r2SCAN+rVV10 gives Cu2CSe3 (P-1, triclinic) a density of 5.44 g/cm³, an energy above competing phases of 275 meV/atom, a cohesive energy of 3.88 eV/atom and a states at Fermi level of 0.40 per eV per atom. r2SCAN meta-GGA predicts that SnAuSrF7 (P1, triclinic) has a density of 5.46 g/cm³, an energy above competing phases of 53 meV/atom, a cohesive energy of 4.23 eV/atom and a states at Fermi level of 0.09 per eV per atom. r2SCAN+U predicts that Co2FeOsO6 (R3) has a density of 7.35 g/cm³ and an energy above competing phases of 17 meV/atom. r2SCAN+rVV10 gives Ni2P (P-62m, hexagonal) a density of 7.61 g/cm³, a cohesive energy of 4.96 eV/atom and a states at Fermi level of 0.63 per eV per atom. As measured, it has a density of 7.33 g/cm³ (hexagonal). r2SCAN+rVV10 gives NiMg3Sb (P-3m1, trigonal) a density of 3.99 g/cm³, an energy above competing phases of 116 meV/atom, a cohesive energy of 2.82 eV/atom and a states at Fermi level of 0.37 per eV per atom. r2SCAN+rVV10 gives Co2GaTaS6 (R3m) a density of 5.56 g/cm³, an energy above competing phases of 45 meV/atom, a cohesive energy of 4.76 eV/atom and a states at Fermi level of 0.17 per eV per atom. r2SCAN meta-GGA gives InPtY (Pnma, orthorhombic) a density of 10.13 g/cm³, an energy above competing phases of 26 meV/atom, a cohesive energy of 5.17 eV/atom and a states at Fermi level of 0.49 per eV per atom. r2SCAN meta-GGA predicts that La3YSc3AlO12 (P1) has a density of 5.71 g/cm³, an energy above competing phases of 36 meV/atom and a cohesive energy of 7.03 eV/atom. r2SCAN+rVV10 predicts that Cu5Te2F (P1, triclinic) has a density of 7.15 g/cm³, an energy above competing phases of 28 meV/atom, a cohesive energy of 3.69 eV/atom and a states at Fermi level of 0.20 per eV per atom. r2SCAN meta-GGA predicts that CoMnS2 (P3m1) has a density of 3.77 g/cm³ and a cohesive energy of 4.25 eV/atom. r2SCAN+rVV10 predicts that Mo2PtCuS6 (P-3m1, trigonal) has a density of 6.14 g/cm³, an energy above competing phases of 42 meV/atom, a cohesive energy of 4.79 eV/atom and a states at Fermi level of 0.32 per eV per atom. r2SCAN meta-GGA gives CoFeSc (Imma, orthorhombic) a density of 6.20 g/cm³, an energy above competing phases of -4 meV/atom, a cohesive energy of 4.75 eV/atom and a states at Fermi level of 0.50 per eV per atom.